Simulation summary

Crystal & Space group & Theory & Volume [Å³/atom] \\
\hline
monoclinic Ga$_3$NiSc$_3$ & C2/m, no. 12 & r²SCAN & 18.1 \\